When a tin-for-germanium substitution (10-fold site) in LaGe5 in Immm (1 in 20) is calculated with r²SCAN, the ΔE_sub is -0.07 eV.